r²SCAN gives tetragonal WIr₈ in I4/mmm, #139 a density of states within about 0.2 eV of the Fermi energy of 0.710 states/eV per atom, a Voigt–Reuss–Hill shear modulus of 230.9 GPa, an E_VRH of 573.5 GPa, a C11 of 696.6 GPa, a C12 of 152.2 GPa and a C13 of 256.7 GPa.
mBEEF gives TaPd7 in Fm-3m a density of states within about 0.2 eV of the Fermi energy of 0.795 states/eV per atom.